Formula	Space group	Case	Theory	Remark	Result
Hf4ZrC2N3	C2/m	(100) slab, 9.3 Å thick film	HSE06	-	theoretical band-gap energy 0.0 eV
HfNi4Al3	P4/mmm	neutral aluminum-on-hafnium antisite defect (Al_Hf), 32-atom supercell, referenced to the pure elements	HSE06	doubtful: it includes the strain energy of another functional's geometry	energy of formation -0.3 eV
NpOSe	P4/nmm	(100) slab, 3.8 Å thick film	PBEsol+U	-	ionization potential (IP) 5.9 eV
V2Sn	I4/mmm	(100) slab, 4.8 Å thick film	r2SCAN	-	density of electronic states g(E) within roughly 0.2 eV on either side of the Fermi level 0.886 states/eV per atom
Sc3In3Ga2N8	C2/m	C substituting for N (site 5 of 5), 1 in 24	HSE06	doubtful	theoretical widest DOS gap near the Fermi level EF 1.018 eV
orthorhombic MnNiGe	-	neutral germanium-on-manganese antisite defect (Ge_Mn), 24-atom supercell, referenced to the pure elements	r2SCAN	-	energy of formation 2.4 eV
CsNa2H3	Immm	-	LDA	doubtful: it includes the strain energy of another functional's geometry	formation enthalpy -0.1 eV/atom
MoN	P63/mmc	-	TM	-	density of electronic states g(E) within roughly 0.4 eV on either side of the Fermi level 0.416 states/eV per atom
NbPd4	I4/m	(100) slab, 6.2 Å thick film	r2SCAN+rVV10	-	theoretical band-gap energy 0.0 eV
In9Sn2Bi	P4/mmm	neutral vacancy on the indium sublattice (V_In) (site 1 of 4), 24-atom supercell, referenced to the pure elements	r2SCAN	-	energy of formation 0.3 eV
FeCo4Ni4	I4/mmm	(001) slab, 6.9 Å thick film	r2SCAN+rVV10	doubtful: it includes the strain energy of another functional's geometry	surface formation energy 2.9 J m-2
GdSeO3Cl	Pnma	(010) slab, 10.5 Å thick film	r2SCAN	-	electron affinity χ 3.2 eV
Sc6Ge2N	Fm-3m	-	r2SCAN	-	density ρ 4.283 g/cm3; nearest-neighbor distance averaged over all atoms 2.366 Å; cell length a 8.730 Å; average distance from Ge to its 12 nearest neighbors 3.087 Å
ordered Hf0.25Zr0.75S2	R-3m	-	r2SCAN+D3(BJ)	-	conduction-band effective mass 0.48 mₑ
UBC	Cmcm	(100) surface, 9.0 Å film	PBEsol+SOC	-	workfunction 3.6 eV
Ta4NbW11	P-4m2	Hf substituting for W (site 2 of 7), 4.55% Hf	r2SCAN	-	cell length a 4.539 Å; c 12.83 Å; average distance from the impurity site to the 8 nearest atoms 2.818 Å; relative change in mean atomic volume 0.729 %